Simulation summary

At the GGA-PBEsol level, LaPt<sub>2</sub>As<sub>2</sub> (space group I4/mmm, No. 139) shows a DOS near E<sub>F</sub> (about ±0.2 eV) of 0.457 states/eV per atom, a G<sub>H</sub> of 34.29 GPa, a VRH Young's modulus of 94.96 GPa, an elastic stiffness c11 of 184.8 GPa, an elastic stiffness c12 of 112.5 GPa and an elastic stiffness c13 of 113.2 GPa.
According to r²SCAN, B11 TiAu (space group P4/nmm, No. 129) has a DOS near E<sub>F</sub> (about ±0.2 eV) of 0.498 states/eV per atom, a mean Fermi velocity ⟨v<sub>F</sub>⟩ of 4.242 10⁵ m/s, an intraband plasma frequency ω<sub>p</sub> (isotropic average) of 4.083 eV, an ω<sub>p</sub> (basal plane) of 4.521 eV, a Drude ħω_p (c-axis component) of 3.022 eV and a directionally averaged resistivity–mean free path product of 13.96 10⁻¹⁶ Ω m².